formula  system  theory  remark  result
structurally distorted (100)-oriented cubic TaN with a bare surface  surface Ta atom (bonded to 5 N, and to Cl of the adsorbate; 0.7 Å below the adsorbate-free surface's top heavy atom; one of 2 alike) beside intact adsorbed MoO2Cl2, coverage 0.65 per nm²  r2SCAN ΔSCF on r2SCAN+rVV10 geometries  its lab check passed, but had no case like this; the thin slab distorts; the surface is metastable, as it has a lower form; the slab is probably too thin, so it may be 0.4 eV off; its calibration, in a metal, may not carry over  BE(Ta 4f7/2) relative to the Fermi edge with single-line experimental calibration 24.12 eV
bare Ta(110)  surface Ta atom (bonded to 10 Ta, and to C of the adsorbate; 0.1 Å above the adsorbate-free surface's top heavy atom) beside reacted acetic acid (split into C2H3O (on Ta) and OH (on Ta)), coverage 0.81 per nm²  RPBE ΔSCF on r2SCAN+rVV10 geometries  other products may be lower  BE(Ta 4f7/2) relative to the Fermi edge with single-line experimental calibration 22.14 eV; Ta 4f7/2 BE shift from the substrate signal 0.57 eV